Calculated properties

At the ωB97X-D3(BJ) level, the gas-phase abstraction Rh(Me-amd)(CO)2 + CH3 → Rh(CH3NC(CH3)NCH2)(CO)2 + CH4 (Me-amd: N,N'-dimethylacetamidinate) shows a ΔSr(T = 298 K, P = 1 bar) of -15.6 J/(mol K) and a ΔZPE_rxn of 7.2 kJ mol⁻¹.
According to ωB97X-D3(BJ), the homogeneous gas-phase protolytic reaction between SiF4 and (CH3)3CNH2 producing SiF3NHC(CH3)3 and HF has a ΔSr(T = 298 K, P = 1 bar) of -7.7 J/(mol K) and a ΔZPE_rxn of -8.3 kJ mol⁻¹.
At the ωB97X-D3(BJ) level, the bimolecular gas-phase abstraction step Br + B(CH3)3 → B(CH2)(CH3)2 + HBr shows a ΔSr(T = 298 K, P = 1 bar) of 31.6 J/(mol K) and a ΔZPE_rxn of -16.1 kJ mol⁻¹.
At the ωB97X-D3(BJ) level, the gas-phase protolysis WO(OH)2F2 + H2O → WO(OH)3F + HF shows a ΔSr(T = 298 K, P = 1 bar) of -14.7 J/(mol K) and a ΔZPE_rxn of -2.0 kJ mol⁻¹.
According to ωB97X-D3(BJ), IrCl(CO)3 + (CH3)3CNH2 → Ir((CH3)3CNH)(CO)3 + HCl (protonolysis, gas phase) has a ΔSr(T = 298 K, P = 1 bar) of -32.6 J/(mol K) and a ΔZPE_rxn of -11.0 kJ mol⁻¹.
According to PBE0-D3(BJ), the gas-phase reaction Rh(OAc)3 + NH3 → Rh(NH2)(OAc)2 + AcOH (remark: not checked against measurements) has a reaction entropy change at 298 K, 1 bar of 48 J/(mol K).
At the ωB97X-D3(BJ) level, the bimolecular gas-phase abstraction step Br + Hf(CH3O)4 → Hf(CH3O)3(HCHO) + HBr shows a ΔSr(T = 298 K, P = 1 bar) of 61.0 J/(mol K) and a ΔZPE_rxn of -22.4 kJ mol⁻¹.
At the ωB97X-D3(BJ) level, the gas-phase ligand exchange Sc(Me-amd)3 + BH3 → ScH(Me-amd)2 + BH2N(C(CH3)(NCH3))(CH3) (Me-amd: N,N'-dimethylacetamidinate) shows a ΔSr(T = 298 K, P = 1 bar) of 37.5 J/(mol K) and a ΔZPE_rxn of 5.4 kJ mol⁻¹.
According to ωB97X-D3(BJ), Ir(cod)Cp(g) + N2H4(g) → Ir(NH2NH)(cod)(g) + CpH(g) (cod: 1,5-cyclooctadiene) has a ΔSr(T = 298 K, P = 1 bar) of 11.5 J/(mol K) and a ΔZPE_rxn of -4.5 kJ mol⁻¹.
According to ωB97X-D3(BJ), the gas-phase protolysis InCl3 + CH3SH → In(CH3S)Cl2 + HCl has a ΔSr(T = 298 K, P = 1 bar) of -7.1 J/(mol K) and a ΔZPE_rxn of -3.7 kJ mol⁻¹.
According to ωB97X-D3(BJ), the gas-phase reaction Mo(N(CH3)2)4 + SiH(NH2)3 → MoH(N(CH3)2)3 + Si(NH2)3(N(CH3)2) (second reactant: a molecular model of a hydride on nitride; surface modeled: silicon nitride) has a ΔSr(T = 298 K, P = 1 bar) of 33.4 J/(mol K) and a ΔZPE_rxn of -4.0 kJ mol⁻¹.
At the ωB97X-D3(BJ) level, the homogeneous gas-phase protolytic reaction between PtH(CH3)(CO)2 and H2 producing PtH2(CO)2 and CH4 shows a ΔSr(T = 298 K, P = 1 bar) of 13.3 J/(mol K) and a ΔZPE_rxn of 14.3 kJ mol⁻¹.
At the ωB97X-D3(BJ) level, the vapor-phase ligand metathesis of NiCl2 with GeH4 giving NiHCl and GeH3Cl shows a ΔSr(T = 298 K, P = 1 bar) of 30.4 J/(mol K) and a ΔZPE_rxn of -3.6 kJ mol⁻¹.
According to ωB97X-D3(BJ), the gas-phase reaction MoCl5 + SiF(OSiH3)3 → MoCl4F + SiCl(OSiH3)3 (second reactant: a molecular model of a fluoride; surface modeled: silica) has a ΔSr(T = 298 K, P = 1 bar) of 8.6 J/(mol K).
According to ωB97X-D3(BJ), the homogeneous gas-phase protolytic reaction between Pt(CH3)2(CO)2 and N2H4 producing Pt(NH2NH)(CH3)(CO)2 and CH4 has a ΔSr(T = 298 K, P = 1 bar) of -27.2 J/(mol K) and a ΔZPE_rxn of -4.3 kJ mol⁻¹.
At the ωB97X-D3(BJ) level, the homogeneous gas-phase protolytic reaction between SiBrI3 and HI producing SiI4 and HBr shows a ΔSr(T = 298 K, P = 1 bar) of -13.4 J/(mol K) and a ΔZPE_rxn of 1.2 kJ mol⁻¹.
At the ωB97X-D3(BJ) level, the gas-phase ligand exchange Ta((CH3)3CN)(N(CH3)2)3 + BH3 → TaH((CH3)3CN)(N(CH3)2)2 + BH2N(CH3)2 shows a ΔSr(T = 298 K, P = 1 bar) of 33.1 J/(mol K) and a ΔZPE_rxn of 9.1 kJ mol⁻¹.
At the ωB97X-D3(BJ) level, the gas-phase proton-transfer ligand exchange between MoO2Cl2 and CH3C(O)OH forming MoO2(CH3C(O)O)Cl + HCl shows a ΔSr(T = 298 K, P = 1 bar) of -27.1 J/(mol K) and a ΔZPE_rxn of -12.0 kJ mol⁻¹.
At the ωB97X-D3(BJ) level, the insertion reaction InF3 + GeH2 → In(GeH2F)F2 in the gas phase shows a ΔSr(T = 298 K, P = 1 bar) of -140.5 J/(mol K) and a ΔZPE_rxn of 15.3 kJ mol⁻¹.
At the ωB97X-D3(BJ) level, the homogeneous gas-phase protolytic reaction between W(CH3O)Cl5 and CH3OH producing W(CH3O)2Cl4 and HCl shows a ΔSr(T = 298 K, P = 1 bar) of -32.1 J/(mol K) and a ΔZPE_rxn of -7.8 kJ mol⁻¹.
At the ωB97X-D3(BJ) level, the homogeneous gas-phase protolytic reaction between SiHClF2 and HF producing SiHF3 and HCl shows a ΔSr(T = 298 K, P = 1 bar) of -8.0 J/(mol K) and a ΔZPE_rxn of -3.3 kJ mol⁻¹.
At the ωB97X-D3(BJ) level, the gas-phase abstraction MoH2(EtCp)2 + CH3 → MoH2(cyclo[C(CH2CH2)CHCHCHCH])(EtCp) + CH4 shows a ΔSr(T = 298 K, P = 1 bar) of -1.2 J/(mol K) and a ΔZPE_rxn of 0.1 kJ mol⁻¹.
According to ωB97X-D3(BJ), the gas-phase ligand exchange NiCp(NO) + AlCl3 → NiCl(NO) + AlCpCl2 (remark: spin-contaminated) has a ΔSr(T = 298 K, P = 1 bar) of 26.2 J/(mol K) and a ΔZPE_rxn of -0.7 kJ mol⁻¹.
At the ωB97X-D3(BJ) level, the vapor-phase ligand metathesis of GaH(C2H5)2 with SiH4 giving GaH2(C2H5) and SiH3CH2CH3 shows a ΔSr(T = 298 K, P = 1 bar) of 24.2 J/(mol K) and a ΔZPE_rxn of 1.7 kJ mol⁻¹.
At the ωB97X-D3(BJ) level, the gas-phase insertion YCl3 + SiCl2 → Y(SiCl3)Cl2 (remark: a species has a lower isomer; the bond is only partly broken in the product) shows a ΔSr(T = 298 K, P = 1 bar) of -161.0 J/(mol K) and a ΔZPE_rxn of 4.9 kJ mol⁻¹.
At the ωB97X-D3(BJ) level, the vapor-phase ligand metathesis of BBr3 with TiCl4 giving BBr2Cl and TiBrCl3 shows a ΔSr(T = 298 K, P = 1 bar) of 19.2 J/(mol K) and a ΔZPE_rxn of 0.5 kJ mol⁻¹.
At the ωB97X-D3(BJ) level, the oxidative addition reaction Pt(CH3)2(CO)2 + SiH2Cl2 → Pt(SiH2Cl)(CH3)2Cl(CO)2 in the gas phase (remark: the path may end in a higher isomer of the product) shows a ΔSr(T = 298 K, P = 1 bar) of -175.0 J/(mol K) and a ΔZPE_rxn of 6.7 kJ mol⁻¹.
At the ωB97X-D3(BJ) level, the bimolecular gas-phase abstraction step NH2 + GeH4 → NH3 + GeH3 shows a ΔSr(T = 298 K, P = 1 bar) of 10.3 J/(mol K) and a ΔZPE_rxn of 14.6 kJ mol⁻¹.
At the ωB97X-D3(BJ) level, the gas-phase oxidative addition Rh(CH2CHCH2)(CO) + HBr → RhH(CH2CHCH2)Br(CO) shows a ΔSr(T = 298 K, P = 1 bar) of -144.3 J/(mol K) and a ΔZPE_rxn of 10.0 kJ mol⁻¹.
At the ωB97X-D3(BJ) level, the gas-phase ligand exchange Ti(CH3)Cl3 + BCl3 → TiCl4 + BCl2CH3 shows a ΔSr(T = 298 K, P = 1 bar) of -3.3 J/(mol K) and a ΔZPE_rxn of 5.2 kJ mol⁻¹.
According to ωB97X-D3(BJ), the insertion reaction RuCl4 + SiH2 → Ru(SiH2Cl)Cl3 in the gas phase (remark: a ground state's spin is unsure) has a ΔSr(T = 298 K, P = 1 bar) of -136.1 J/(mol K) and a ΔZPE_rxn of 18.3 kJ mol⁻¹.
At the ωB97X-D3(BJ) level, the gas-phase reaction Hf(CH3O)3Cp + C6H5OH → Hf(OC6H5)(CH3O)2Cp + CH3OH (second reactant: a molecular model of a phenolic hydroxyl; surface modeled: an oxidised carbon mask, or a resist) shows a ΔSr(T = 298 K, P = 1 bar) of -18.7 J/(mol K).